{"compound": "BaPd₂Zn₂", "space_group": "No. 139", "method": "DFT-r2SCAN", "average net Bader charge per Ba atom [e]": 1.28, "average net Bader charge per Pd atom [e]": -0.66, "average net Bader charge per Zn atom [e]": 0.02}
{"compound": "C26H34Br4Ru2", "space_group": "P-1", "method": "r²SCAN+rVV10", "average net Bader charge per Ru atom [e]": 0.86, "average net Bader charge per C atom [e]": -0.05, "average net Bader charge per H atom [e]": 0.05, "average net Bader charge per Br atom [e]": -0.51}
{"compound": "C₈H₆O₄", "space_group": "No. 2", "method": "r²SCAN+rVV10", "average net Bader charge per C atom [e]": 0.45, "average net Bader charge per H atom [e]": 0.19, "average net Bader charge per O atom [e]": -1.18}
{"compound": "GdZnIn", "space_group": "P63/mmc", "method": "DFT-r2SCAN", "average net Bader charge per Gd atom [e]": 1.38, "average net Bader charge per Zn atom [e]": -0.54, "average net Bader charge per In atom [e]": -0.83}
{"compound": "Nb₁₄RuPd", "space_group": "No. 65", "method": "DFT-r2SCAN", "average net Bader charge per Nb atom [e]": 0.19, "average net Bader charge per Ru atom [e]": -1.36, "average net Bader charge per Pd atom [e]": -1.28}
{"compound": "C₉H₇CrNO₃", "space_group": "No. 2", "method": "r²SCAN+rVV10", "average net Bader charge per N atom [e]": -1.28, "average net Bader charge per H atom [e]": 0.21, "average net Bader charge per Cr atom [e]": 1.19, "average net Bader charge per C atom [e]": 0.27, "average net Bader charge per O atom [e]": -1.25}
{"compound": "MnRu₃Si₂", "space_group": "No. 123", "method": "DFT-r2SCAN", "average net Bader charge per Mn atom [e]": 0.72, "average net Bader charge per Ru atom [e]": -0.79, "average net Bader charge per Si atom [e]": 0.83}
{"compound": "Fe₅Ni₂", "space_group": "No. 139", "method": "DFT-r2SCAN", "average net Bader charge per Fe atom [e]": 0.10, "average net Bader charge per Ni atom [e]": -0.24}
{"compound": "Sr₃AtO₇", "space_group": "No. 8", "method": "DFT-r2SCAN", "average net Bader charge per Sr atom [e]": 1.64, "average net Bader charge per At atom [e]": 3.29, "average net Bader charge per O atom [e]": -1.17}
{"compound": "GdCdSn2", "space_group": "P4/mmm", "method": "DFT-r2SCAN", "average net Bader charge per Gd atom [e]": 1.37, "average net Bader charge per Cd atom [e]": -0.16, "average net Bader charge per Sn atom [e]": -0.61}
{"compound": "C₁₆H₂₀INO₂", "space_group": "No. 2", "method": "r²SCAN+rVV10", "average net Bader charge per C atom [e]": 0.12, "average net Bader charge per H atom [e]": 0.12, "average net Bader charge per O atom [e]": -1.18, "average net Bader charge per N atom [e]": -1.32, "average net Bader charge per I atom [e]": -0.71}
{"compound": "Y₄Ni₄In", "space_group": "No. 12", "method": "DFT-r2SCAN", "average net Bader charge per Y atom [e]": 1.51, "average net Bader charge per Ni atom [e]": -1.32, "average net Bader charge per In atom [e]": -0.75}
{"compound": "Zn₂Si₂As₃P", "space_group": "No. 5", "method": "DFT-r2SCAN", "average net Bader charge per Zn atom [e]": 0.61, "average net Bader charge per Si atom [e]": 1.55, "average net Bader charge per As atom [e]": -0.98, "average net Bader charge per P atom [e]": -1.36}
{"compound": "Ba₃Sr₃As₄P₂", "space_group": "No. 189", "method": "r²SCAN+rVV10", "average net Bader charge per Ba atom [e]": 1.27, "average net Bader charge per Sr atom [e]": 1.42, "average net Bader charge per As atom [e]": -1.35, "average net Bader charge per P atom [e]": -1.35}
{"compound": "Ir₂B₃", "space_group": "No. 194", "method": "DFT-r2SCAN", "average net Bader charge per Ir atom [e]": -0.44, "average net Bader charge per B atom [e]": 0.29}
{"compound": "YTaON₂", "space_group": "No. 62", "method": "DFT-r2SCAN", "average net Bader charge per Y atom [e]": 2.12, "average net Bader charge per Ta atom [e]": 2.73, "average net Bader charge per O atom [e]": -1.39, "average net Bader charge per N atom [e]": -1.73}
{"compound": "Sc₂Pd₄CuSn", "space_group": "No. 166", "method": "DFT-r2SCAN", "average net Bader charge per Sc atom [e]": 1.65, "average net Bader charge per Pd atom [e]": -0.87, "average net Bader charge per Cu atom [e]": -0.03, "average net Bader charge per Sn atom [e]": 0.20}
{"compound": "CaSe₂", "space_group": "No. 140", "method": "DFT-r2SCAN", "average net Bader charge per Ca atom [e]": 1.50, "average net Bader charge per Se atom [e]": -0.75}
{"compound": "Na4Ho3BiO8", "space_group": "R-3m", "method": "DFT-r2SCAN", "average net Bader charge per Na atom [e]": 0.87, "average net Bader charge per Ho atom [e]": 2.11, "average net Bader charge per Bi atom [e]": 1.77, "average net Bader charge per O atom [e]": -1.45}
{"compound": "Cu₄AuZn₄", "space_group": "No. 139", "method": "DFT-r2SCAN", "average net Bader charge per Cu atom [e]": -0.01, "average net Bader charge per Au atom [e]": -0.69, "average net Bader charge per Zn atom [e]": 0.18}
{"compound": "MgIr2Cu", "space_group": "C2/m", "method": "DFT-r2SCAN", "average net Bader charge per Mg atom [e]": 1.60, "average net Bader charge per Ir atom [e]": -0.82, "average net Bader charge per Cu atom [e]": 0.03}
{"compound": "MgW2O6", "space_group": "Pmn21", "method": "r²SCAN+U", "average net Bader charge per Mg atom [e]": 1.77, "average net Bader charge per W atom [e]": 2.91, "average net Bader charge per O atom [e]": -1.26}
{"compound": "LaRh₃Si₂", "space_group": "No. 74", "method": "DFT-r2SCAN", "average net Bader charge per La atom [e]": 1.58, "average net Bader charge per Rh atom [e]": -0.87, "average net Bader charge per Si atom [e]": 0.51}
{"compound": "Ba3O2S", "space_group": "P-3m1", "method": "DFT-r2SCAN", "average net Bader charge per Ba atom [e]": 1.47, "average net Bader charge per O atom [e]": -1.49, "average net Bader charge per S atom [e]": -1.42}
{"compound": "NH4BeF3", "space_group": "P21/c", "method": "r²SCAN+rVV10", "average net Bader charge per N atom [e]": -1.18, "average net Bader charge per H atom [e]": 0.51, "average net Bader charge per Be atom [e]": 1.78, "average net Bader charge per F atom [e]": -0.88}
{"compound": "Na₁₅Pb₄", "space_group": "No. 220", "method": "DFT-r2SCAN", "average net Bader charge per Na atom [e]": 0.71, "average net Bader charge per Pb atom [e]": -2.68}
{"compound": "Li₄B₉S₉", "space_group": "No. 2", "method": "DFT-r2SCAN", "average net Bader charge per Li atom [e]": 0.90, "average net Bader charge per B atom [e]": 0.90, "average net Bader charge per S atom [e]": -1.30}
{"compound": "CsYZnTe2Se", "space_group": "Cmcm", "method": "r²SCAN+rVV10", "average net Bader charge per Cs atom [e]": 0.79, "average net Bader charge per Y atom [e]": 1.90, "average net Bader charge per Zn atom [e]": 0.62, "average net Bader charge per Te atom [e]": -1.08, "average net Bader charge per Se atom [e]": -1.15}
{"compound": "BaNi₃As₂", "space_group": "No. 12", "method": "DFT-r2SCAN", "average net Bader charge per Ba atom [e]": 1.24, "average net Bader charge per Ni atom [e]": 0.03, "average net Bader charge per As atom [e]": -0.66}
{"compound": "Y₂Ta₂C₃", "space_group": "No. 12", "method": "DFT-r2SCAN", "average net Bader charge per Y atom [e]": 1.73, "average net Bader charge per Ta atom [e]": 1.31, "average net Bader charge per C atom [e]": -2.03}
{"compound": "Cs₂S₂O₆", "space_group": "No. 186", "method": "DFT-r2SCAN", "average net Bader charge per Cs atom [e]": 0.92, "average net Bader charge per S atom [e]": 3.28, "average net Bader charge per O atom [e]": -1.40}
{"compound": "Mg₂PdGa", "space_group": "No. 194", "method": "DFT-r2SCAN", "average net Bader charge per Mg atom [e]": 1.50, "average net Bader charge per Pd atom [e]": -2.61, "average net Bader charge per Ga atom [e]": -0.38}